When a Ga atom (bonded to 4 O; 2.46 Å from the defect) at interstitial H (charge +1; as a hydroxyl; nearest metals Ga at 2.5 Å, In at 2.7 Å, In at 2.7 Å, In at 2.8 Å and Zn at 3.1 Å) in low-density a-InGaZnO4 (ρ = 5.53 g/cm³) is calculated with r2SCAN (remark: not checked against measurements; a learned potential made the glass; without the cell's charged background, about 0.2 eV higher per unit of positive charge; with the core hole its sign may differ), the initial-state Ga 1s binding energy relative to the average for gallium in the defect-free film is 0.15 eV and the initial-state ΔBE(Ga 1s) vs. the same atom without the defect is 0.18 eV.